Calculated properties

HSE06 on r2SCAN geometries run on amorphous form of InGaZnO4, Ga atom (bonded to 4 O; 3.07 Å from the defect) at an O vacancy holding one H (charge +1; as H on metal; the missing O was bonded to 1 In, 1 Ga and 2 Zn; nearest metals Ga at 2.0 Å, Zn at 2.2 Å, Zn at 2.4 Å, In at 3.0 Å and Ga at 3.1 Å) (remark: such values missed their lab check; a learned potential made the glass) finished: ⁷¹Ga C_Q = -15.0 MHz